As2Sn2Te5 [P-3m1], substitutional Bi impurity at the Te site (next to 3 As), 1 in 20 by HSE06 (remark: doubtful: it includes the strain energy of another functional's geometry) → substitutional energy -0.02 eV
As2InPd7Sb2 [C2/m], substitutional P impurity at the As site, 1 in 8 by MACE-MPA-0 (machine-learned potential) → substitutional energy -0.30 eV
As3TeY4 [P63/mmc], substitutional Cl impurity at the Te site, 1 in 6 by HSE06 (remark: doubtful: it includes the strain energy of another functional's geometry) → substitutional energy 0.54 eV
2H-niobium diselenide, substitutional Te impurity at the Se site, 1 in 16 by r2SCAN+D3(BJ) (remark: doubtful: the cells may differ in a second way, such as a distortion that only some of them made, so their differences needn't come from the stated change) → substitutional energy 0.64 eV
B2 MnNi [Pm-3m], substitutional Pt impurity at the Mn site, 1 in 16 by LDA (remark: doubtful: it includes the strain energy of another functional's geometry) → substitutional energy -1.40 eV
HfPt2S2Se4 [P3m1], substitutional P impurity at the S site (next to 3 Hf), 1 in 8 by r2SCAN+D3(BJ) → substitutional energy 2.45 eV
YAg8Al4 [C2/m], Pb substituting for Ag (12-fold site), 1 in 16 by SevenNet-0 (machine-learned potential) → substitutional energy 0.98 eV
BTO [C2221], substitutional Br impurity at the O site (site 5 of 5), 1 in 18 by MS1 (remark: doubtful: it includes the strain energy of another functional's geometry) → substitutional energy 4.63 eV
AgCdCuGeSe4 [I-4], substitutional Ga impurity at the Cd site, 1 in 4 by HSE06 (remark: doubtful: it includes the strain energy of another functional's geometry) → substitutional energy 0.92 eV
AsGa3PSb [P-4m2], substitutional Bi impurity at the As site, 1 in 4 by vdW-DF3-opt1 (remark: doubtful: it includes the strain energy of another functional's geometry) → substitutional energy 0.99 eV
Al5InN3P3 [P3m1], substitutional Sb impurity at the P site (next to 3 Al and 1 In), 1 in 12 by PBEsol → substitutional energy 1.86 eV
Gd2O4Zn [C2/m], substitutional Ag impurity at the Zn site, 1 in 4 by PBEsol → substitutional energy 2.95 eV
ferroelectric lithium niobate, substitutional Ir impurity at the Nb site, 1 in 8 by r2SCAN+D3(BJ) → substitutional energy 8.44 eV
LaLu2O7Ta [Cmcm], substitutional Nb impurity at the Ta site, 1 in 4 by r2SCAN → substitutional energy 0.79 eV
Ag4Zn [C2/m], substitutional Cd impurity at the Ag site, 1 in 24 by PBEsol → substitutional energy -0.09 eV
Cu9LaSr2 [C2/m], substitutional Zn impurity at the Cu site (site 3 of 3), 1 in 27 by HSE06 (remark: doubtful: it includes the strain energy of another functional's geometry) → substitutional energy -0.33 eV